Simulation summary

chalcopyrite GaAlAs2 (110) (I-42d, #122), 10.0 Å film / HSE / valence band maximum below the vacuum level 5.59 eV
Hg2Zn3S4Se (I-4m2), (100) surface, 5.9 Å film / HISS+SOC / calculated energy gap 2.67 eV
CaCu2Zn9 (P6/mmm), In substituting for Zn (8-fold site), 1 in 27 / r2SCAN-L / average DOS within approximately ±0.4 eV of the Fermi level 0.250 states/eV per atom
MnFe3PtNi3 (110) (P4mm, #99), 7.3 Å film / r²SCAN / total magnetic moment per atom 1.98 Bohr magnetons per atom
Cd4HgSTe4 (R3m, #160) / HISS / calculated Eg (direct) 1.026 eV / mh* (harmonic average over directions) 0.227 m_e
copper zinc tin selenide (I-42m, #121), copper-site iridium, 1 in 8 / r2SCAN+D3(BJ)-ATM (remark: doubtful: the moment doesn't fit the electron count, so bands are partly filled on this k-mesh) / total spin moment per cell 0.981 Bohr magnetons / maximum atom-resolved spin moment 0.481 Bohr magnetons
Mg4VO5 (001) (I4/m, #87), 8.5 Å film / HSE (remark: not the ground state) / conduction band minimum below the vacuum level 1.26 eV
Sc3RhGaAl2Sn2 (Amm2) / GGA-PBEsol / calculated energy gap 0.00 eV